According to rVV10, a 2D form of UB2O6 (C2) (2 monolayers) has an electron affinity of 5.82 eV.
According to HSE, the (100) surface of α-cristobalite GeO2 (P41212) (12.5 Å film) has an electron affinity of 4.19 eV.
According to HSE, the (110) surface of Pb2CdSeTe2 (C2/m) (12.5 Å film) has an electron affinity of 3.56 eV.
At the LDA level, a 2D form of MgSnSi2O6 (R3) (2 monolayers) (remark: doubtful) shows an electron affinity of 1.11 eV.
At the HSE12 level, the (001) surface of MgS (P42/mnm) (10.2 Å film) shows an electron affinity of 2.47 eV.
According to r²SCAN, the (0001) surface of DyOF (R-3m) (6.3 Å film) has an electron affinity of 4.34 eV.
According to mBEEF, a 2D form of HgBr2 (P-3m1) (4 monolayers) has an electron affinity of 5.30 eV.
According to HISS+SOC, the PbGeTeO6(11-20) surface (P312) (10.2 Å slab) has an electron affinity of 3.95 eV.